Computed values

Compound	Symmetry	System	Functional	Surface energy of the lowest termination of (010) at the B-rich limit [J/m²]
ScCoB2	Pnma	face: (0 1 0), rich: B	r2SCAN	2.65